Calculations on Cs<sub>2</sub>GeO<sub>13</sub>P<sub>4</sub> in P-1, no. 2 with r2SCAN yield a bulk modulus of 33 GPa.

Calculations on CMg<sub>2</sub>Y<sub>4</sub> in Cmmm, no. 65 with r2SCAN yield a bulk modulus of 56 GPa.

With r2SCAN, we obtain for HfNZr<sub>2</sub> in Cmc2<sub>1</sub>, no. 36 a bulk modulus of 139 GPa.

With r2SCAN, we obtain for CoPt in Cmcm a bulk modulus of 233 GPa.